DFT results

SrY2In2 (P4/mbm); DFT-r2SCAN; resistivity–mean free path product along the worst axis: 34.2 ×10⁻¹⁶ Ω m²; spin polarisation of the current: -14 %
MgRhSn (P4/nmm, no. 129); DFT-r2SCAN; resistivity–mean free path product along the worst axis: 15.1 ×10⁻¹⁶ Ω m²